DFT results

crystal & space group & case & functional & remark & result \\
\hline
Ba2CaUO6 & P21/c & (010) surface, 12.2 Å film & r²SCAN & - & surface energy σ 1.15 J/m^2 \\
tetragonal ScCaSe₂ & P4/nmm & neutral Se-site vacancy (next to 5 Ca and 1 Sc), 32 atoms per supercell, pure elements as reference & WC & doubtful: it includes the strain energy of another functional's geometry & formation energy 4.56 eV \\